Computed values

amorphous In-Ga-O with In:Ga = 1:1, O atom (neighbours Ga at 1.84 Å (which has 4 O), In at 2.05 Å (3 O), In at 2.19 Å (5 O); 1.9 Å from the defect) at an O vacancy with one H 3.4 Å away (charge 0; as H on metal; the missing O was bonded to 3 In and 1 Ga; the metals nearest to the vacant site are In at 1.6 Å, Ga at 2.2 Å, In at 2.3 Å, In at 3.3 Å and Ga at 3.6 Å) by LAK on r2SCAN geometries (remark: not checked against measurements; a learned potential made the glass; this form is never the stable one in HSE06) -> ¹⁷O a_iso -39.4 MHz, smallest-magnitude principal component of the oxygen-17 hyperfine interaction -25.7 MHz, ¹⁷O HFC tensor principal value of intermediate magnitude -25.8 MHz, principal ¹⁷O hyperfine coupling constant of largest magnitude -66.7 MHz
amorphous In-Ga oxide (In:Ga = 1:5), O atom (neighbours Ga at 1.86 Å (which has 5 O), Ga at 1.91 Å (4 O), Ga at 1.97 Å (6 O); 2.93 Å from the defect) at an O vacancy with one H 3.3 Å away (charge 0; as H on metal; the missing O was bonded to 3 Ga; the metals nearest to the vacant site are Ga at 1.4 Å, Ga at 1.8 Å, Ga at 2.2 Å, Ga at 3.2 Å and Ga at 3.6 Å) by LAK on r2SCAN geometries (remark: not checked against measurements; a learned potential made the glass; this form is never the stable one in HSE06) -> ¹⁷O a_iso -44.2 MHz, smallest-magnitude principal component of the oxygen-17 hyperfine interaction -31.7 MHz, ¹⁷O HFC tensor principal value of intermediate magnitude -31.9 MHz, principal ¹⁷O hyperfine coupling constant of largest magnitude -69.1 MHz